Calculated properties

When a NiSbSe(211) slab [No. 198] (non-spin-polarized) is calculated with r2SCAN+rVV10, the surface energy is 0.9 J/m^2. We ran r²SCAN on the (100) surface of Ga15AlMo8O48 [Fmm2] and found that its surface energy is 0.8 J/m^2. We ran r²SCAN on the (100) surface of CuMnO2 [C2/m] and found that its surface energy is 0.4 J/m^2. We ran r2SCAN+rVV10 on a LuIn7Se20(10-1) slab [No. 8] (remark: may be polar) and found that its surface energy is 0.2 J/m^2. When a K4Au8Ga(401) slab [No. 12] is calculated with r²SCAN, the surface energy is 0.5 J/m^2. When a K6MnTe4(21-30) slab [No. 186] is calculated with r2SCAN+rVV10, the surface energy is 0.3 J/m^2. We ran r²SCAN on a Ti6CN(11-22) slab [No. 163] and found that its surface energy is 2.3 J/m^2. When a L12 Pt3Pb(111) slab is calculated with r²SCAN, the surface energy is 1.1 J/m^2. We ran r²SCAN on the (110) surface of TiSn4O10 [P-421m] and found that its surface energy is 1.1 J/m^2. We ran r2SCAN+rVV10 on the (10-11) surface of NiAs-type VP [P63/mmc] and found that its surface energy is 2.3 J/m^2. When a CaPt4Ga2(211) slab [No. 136] is calculated with r²SCAN, the surface energy is 1.3 J/m^2. When the (105) surface of Sr2Zn3O5 [Immm] is calculated with r²SCAN, the surface energy is 0.9 J/m^2.